| Formula | Space group | System | Theory | Result | experimental value |
|---|---|---|---|---|---|
| alpha-cristobalite SiO2 | P43212 | (001) surface, 5.3 Å film | HSE06@PBE | ionization potential 9.11 eV | SiO2 (amorphous): ionisation energy = 9.4 eV |
| Mn2GaB | Pmn21, No. 31 | - | PBEsol | lattice constant a 2.851 Å; lattice constant b 6.470 Å; lattice constant c 4.778 Å; density 7.174 g/cm³; mean distance to the nearest neighbour 2.113 Å; shortest distance between two atoms 2.021 Å | - |